Computed values

1. hydroxylated m-HfO2(-111) with terminal and bridging OH coverages of 2.3 and 2.3 nm⁻², surface Hf atom (bonded to 6 O, and to Br of the adsorbate; 1.8 Å below the adsorbate-free surface's top heavy atom; one of 3 alike) beside reacted HfBr4 (split into Br3Hf (on Hf and O) and Br (on Hf)), coverage 0.76 × 10¹⁴ cm⁻²: r2SCAN on r2SCAN+rVV10 geometries (remark: other products may be lower) ground-state q_Bader(Hf) 2.62 e, Bader charge on core-ionised Hf, counting the hole's positive charge 2.74 e, highest minus lowest initial-state Hf 4f7/2 core-level shift (CLS) among like atoms 0.21 eV